Calculated properties

formula; case; method; remark; result
complex of one oxygen vacancy and 2 hydrogen atoms near the interface of orthorhombic-phase Hf0.5Zr0.5O2(100) on amorphous SiO2; located 3.0 Å inside the orthorhombic Hf0.5Zr0.5O2 layer from interface 1; r2SCAN; "one site in one model; the same calculation in HSE06 missed its lab check"; "ε(+2/0) above the valence band of orthorhombic-phase Hf0.5Zr0.5O2 2.74 eV; ε(0/-1) above the valence band of orthorhombic-phase Hf0.5Zr0.5O2 4.31 eV"
V_O near the orthorhombic Hf0.5Zr0.5O2(100)/amorphous Al2O3 interface; 0.0 Å from interface 1 on the amorphous Al2O3 side; HISS; "one site in one model; the glass itself may hold the carrier; the same calculation in HSE06 missed its lab check"; ε(0/-1) above the valence band of orthorhombic-phase Hf0.5Zr0.5O2 6.00 eV